Pd-Au-Al compound Pd$_{2}$Au$_{5}$Al (space group Pbam, no. 55)
functional: r2SCAN
⟨ε$_{2}$^inter⟩ (800–2500 nm): 42